Within HSE06 hybrid DFT, AlO₃Sc in #161 is found to have a net spin moment of 0.00 μB per atom. BaBeO₂ in #140 was studied in AFQMC on cohesion (with the RPA's size correction), where its AFQMC cohesive energy equals 5.46 eV per atom and its correlation share of E_coh equals 32 %.